Calculated properties

At the harmonic transition-state theory on optB88-vdW//rev-vdW-DF2 level, CCN(ads) → C2(ads) + N(ads) on Si-terminated NiSi₂(111) (remark: the same calculation in rev-vdW-DF2 missed its lab check on barriers; the surface itself rearranges; a much lower path may exist) shows a log10(k_1/s⁻¹), forward step, T = 200 °C of -7.9, a log10(k_1/s⁻¹), forward step, T = 300 °C of -4.3, a log10(k_1/s⁻¹), forward step, T = 400 °C of -1.7 and a log₁₀(k_−1/s⁻¹), reverse step, per site with θ = 1 for each reacting adsorbate, T = 300 °C of 5.6. At the harmonic transition-state theory on optB88-vdW//rev-vdW-DF2 level, the reaction NCCN* → 2 CN* on Ir(111) (remark: the same calculation in rev-vdW-DF2 missed its lab check on barriers) shows a log10(k_1/s⁻¹), forward step, T = 200 °C of 4.2, a log10(k_1/s⁻¹), forward step, T = 300 °C of 5.7, a log10(k_1/s⁻¹), forward step, T = 400 °C of 6.8 and a log₁₀(k_−1/s⁻¹), reverse step, per site with θ = 1 for each reacting adsorbate, T = 300 °C of 0.7.